Compound & System & Method & Remark & Reaction energy relative to the gas-phase molecule and the pristine glass (negative = exothermic) [eV] \\
\hline
a-Al$_2$SiO$_5$ & reaction Al-O + HF → Al-F + H-O of one molecule with one Al-O bond, lowest found in a search over such bonds & r2SCAN on r2SCAN+rVV10 geometries & the same calculation in r2SCAN+rVV10 missed its lab check on reaction energies; a learned potential made the glass; the search is unsure in glasses with a metal; the attacked bond doesn't fully break & -1.98 \\